DFT results

Q: What does r2SCAN, harmonic give for CuNaSe in P4/nmm (element: Cu)?
A: The RMS displacement of Cu along one axis at 298 K (r2SCAN) is 0.189 Å.